Computed values

H-type La2Si2O7 [P-1], +1.5% uniaxial strain along [010] by GGA-PBEsol (remark: without LO-TO splitting) => highest phonon wavenumber at q = 0 (without LO–TO splitting) 1001 cm^-1
MnCuSn [Pnma] by PET-OMat-S (machine-learned potential) => isotropic shear modulus μ (Hill approximation) 24.04 GPa, Hill-averaged Young's modulus 64.87 GPa, highest Γ-point phonon frequency of the simulation cell 219.5 cm^-1, Hill-averaged Poisson ratio 0.349, polycrystalline longitudinal sound velocity 3.619 km/s, speed of sound (shear waves, polycrystal) 1.742 km/s
In5SnAsP2Te [P1] by r²SCAN => hole conductivity effective mass (directional harmonic mean) 0.075 mₑ
cubic Y2C3 (diyttrium tricarbide) [I-43d], +2.4% uniaxial strain along [001], other dimensions held by PET-OMat-S (machine-learned potential) => energy difference ΔE with respect to the unstrained lattice 5.592 meV atom⁻¹, uniaxial tensile stress (negative in compression) 5.142 GPa
trigonal PbBi2O6 [P-31m] by WC => average electron effective mass 0.36 mₑ
HfNbGaC [P-6m2] by PET-OMat-S (machine-learned potential) => incompressibility 152 GPa
orthorhombic ordered Mo0.75W0.25Te2 [Imm2], -1.6% uniaxial strain along [100] by rev-vdW-DF2 => energy difference ΔE with respect to the unstrained lattice 2.604 meV atom⁻¹, uniaxial tensile stress (negative in compression) -2.051 GPa
rhombohedral ScInGaAlSe6 [R3] by SevenNet-0+D3(BJ) (machine-learned potential) => lowest zone-centre optic mode frequency (negative when imaginary) 37.52 cm^-1